First-principles data

Formula & Space group & Functional & Result \\
\hline
C18H12CrN3O2 & P-1 & r2SCAN+rVV10 shifted to the HSE06 gap & principal refractive index at 589 nm (24° from a) 1.83; principal refractive index at 589 nm (14° from b) 2.27; RI at 589 nm (21° from the c axis) 2.28 \\
ordered TlSr0.5Ca0.5Br3 & R3 & r2SCAN+rVV10 shifted to the HSE06 gap & refractive index at 589 nm (E ⊥ c) 1.94; refractive index n in the crystallographic c direction at λ = 589 nm 1.90 \\
tetragonal LaVO4 & - & r2SCAN shifted to the HSE06 gap & refractive index at 589 nm (E ⊥ c) 1.99; refractive index n in the crystallographic c direction at λ = 589 nm 2.17 \\
Cs5BiO & Immm & r2SCAN+rVV10 shifted to the HSE06 gap & refractive index for 589 nm light polarised parallel to the a-axis 3.06; index of refraction for b-polarized light (589 nm) 2.36; refractive index n in the crystallographic c direction at λ = 589 nm 3.36 \\
C13H19NO2 & Cc & r2SCAN+rVV10 shifted to the HSE06 gap & index of refraction for b-polarized light (589 nm) 1.67; principal refractive index at 589 nm (44° from a) 1.69; RI at 589 nm (38° from the c axis) 1.81 \\
Ac2 Mg1 O6 Sn1 & P21/c & r2SCAN shifted to the HSE06 gap & refractive index n for 589 nm light polarised almost normal to the a–b plane 2.00; index of refraction for b-polarized light (589 nm) 2.01; principal refractive index at 589 nm (8° from a) 2.02 \\
F6 Hg3 Pu1 Te2 & C2/m & r2SCAN+rVV10 shifted to the HSE06 gap & RI at 589 nm (14° from the c axis) 2.49; principal refractive index at 589 nm (15° from a) 2.54; index of refraction for b-polarized light (589 nm) 2.65 \\
NaMg2RhH8 & P-3m1 & r2SCAN shifted to the HSE06 gap & refractive index at 589 nm (E ⊥ c) 2.03; refractive index n in the crystallographic c direction at λ = 589 nm 1.94 \\
Cd1 Cs1 Te3 Y1 & Cmcm & r2SCAN+rVV10 shifted to the HSE06 gap & refractive index for 589 nm light polarised parallel to the a-axis 2.87; index of refraction for b-polarized light (589 nm) 2.63; refractive index n in the crystallographic c direction at λ = 589 nm 2.87 \\
Cl5 Cs1 Fe1 Rb2 & I4/mcm & r2SCAN+U+rVV10 shifted to the HSE06 gap & refractive index at 589 nm (E ⊥ c) 1.67; refractive index n in the crystallographic c direction at λ = 589 nm 1.68 \\
AgC3N2H6S & P-1 & r2SCAN+rVV10 shifted to the HSE06 gap & principal refractive index at 589 nm (31° from b) 1.73; RI at 589 nm (47° from the c axis) 1.78; index of refraction at 589 nm approximately perpendicular to the bc-plane 2.11 \\
Bi1 F8 K2 & C2/m & r2SCAN shifted to the HSE06 gap & index of refraction for b-polarized light (589 nm) 1.42; RI at 589 nm (47° from the c axis) 1.44; principal refractive index at 589 nm (32° from a) 1.59 \\